Computed values

At the r²SCAN level, Y2SeF4 (R-3m, rhombohedral) shows a highest polar longitudinal frequency of 469 cm-1. At the r²SCAN level, Tl3Ga9O2S13 (P-6) shows a highest polar longitudinal frequency of 630 cm-1. At the r²SCAN level, NaLi2PO4 (Pnma, orthorhombic) shows a highest polar longitudinal frequency of 1135 cm-1. At the r2SCAN+U and HSE06 level, LuV2O6 (P-1, triclinic) shows a highest polar longitudinal frequency of 947 cm-1. According to r2SCAN and r2SCAN+rVV10, K3BP2 (C2/c, monoclinic) has a highest polar longitudinal frequency of 1179 cm-1. According to r²SCAN, La4O4Se3 (Amm2, orthorhombic) has a highest polar longitudinal frequency of 508 cm-1. According to r²SCAN, NaNbO2F2 (P21/c, monoclinic) has a highest polar longitudinal frequency of 933 cm-1. According to r²SCAN, ScGa2AlO6 (C2/c, monoclinic) has a highest polar longitudinal frequency of 816 cm-1. At the r2SCAN and HSE06 level, AgRu(SO4)2 (C2/m, monoclinic) shows a highest polar longitudinal frequency of 1282 cm-1. According to r²SCAN, rhombohedral cesium lead fluoride has a highest polar longitudinal frequency of 349 cm-1. According to r²SCAN, potassium octafluorotantalate (K3TaF8) (P63mc, hexagonal) has a highest polar longitudinal frequency of 634 cm-1. At the r²SCAN level, CuNbO3 (C2/m, monoclinic) shows a highest polar longitudinal frequency of 925 cm-1. According to r²SCAN, BaPdF5 (P-1, triclinic) has a highest polar longitudinal frequency of 621 cm-1. At the r2SCAN+U and HSE06 level, Fe(BF4)F (C2/c, monoclinic) (remark: has imaginary modes) shows a highest polar longitudinal frequency of 1152 cm-1. At the r²SCAN level, CaAg2SiS4 (I222) shows a highest polar longitudinal frequency of 534 cm-1. According to r²SCAN, Bi4Ta2O11 (P-1, triclinic) has a highest polar longitudinal frequency of 871 cm-1. At the r²SCAN level, Ca2LaBiO6 (R-3, rhombohedral) shows a highest polar longitudinal frequency of 620 cm-1. At the r²SCAN level, Cu3NbSeS3 (R3m) shows a highest polar longitudinal frequency of 437 cm-1. According to r2SCAN and HSE06, pyrochlore ytterbium stannate has a highest polar longitudinal frequency of 705 cm-1. At the r²SCAN level, YMgInS4 (Imma) shows a highest polar longitudinal frequency of 380 cm-1. According to r2SCAN and r2SCAN+rVV10, BaYAgTe2Se (Cmcm, orthorhombic) has a highest polar longitudinal frequency of 192 cm-1. According to r²SCAN, CaIr2P2 (P3221, trigonal) has a highest polar longitudinal frequency of 529 cm-1. At the r²SCAN level, Ba3CaGe2O6 (P-3m1, trigonal) (remark: has imaginary modes) shows a highest polar longitudinal frequency of 708 cm-1. At the r²SCAN level, SrHf2F10 (C2/c, monoclinic) shows a highest polar longitudinal frequency of 627 cm-1. According to r2SCAN+U and HSE06, Fe2TiO5 (Cmcm) has a highest polar longitudinal frequency of 848 cm-1. According to r2SCAN+U and HSE06, molybdenum trifluoride (MoF3) (Pm-3m, cubic) has a highest polar longitudinal frequency of 652 cm-1. At the r2SCAN and r2SCAN+rVV10 level, Al2TeSe2 (I41md, tetragonal) shows a highest polar longitudinal frequency of 443 cm-1. According to r²SCAN, Sr2ScGaS5 (Cmc21, orthorhombic) has a highest polar longitudinal frequency of 408 cm-1. At the r²SCAN level, KH (Fm-3m) shows a highest polar longitudinal frequency of 798 cm-1. At the r²SCAN level, tetragonal perovskite TiSnO3 (P4mm, tetragonal) shows a highest polar longitudinal frequency of 917 cm-1. According to r2SCAN and r2SCAN+rVV10, LiGaBr3 (P21/m, monoclinic) has a highest polar longitudinal frequency of 317 cm-1. At the r²SCAN level, lead tellurite (PbTeO3) (P41, tetragonal) shows a highest polar longitudinal frequency of 761 cm-1.